Computed values

| crystal | case | theory | remark | transition level above valence band of amorphous GeO2 (-1/-2) [eV] | transition level below conduction band of amorphous GeO2 (-1/-2) [eV] |
|---|---|---|---|---|---|
| missing Ge atom close to the GeO2/Ge(001) heterointerface | 7.9 Å into Ge from interface 1, 4-fold Ge-coordinated site | HSE | one site in one model; not converged with the cell's size; this method missed its lab check | 3.70 | 1.49 |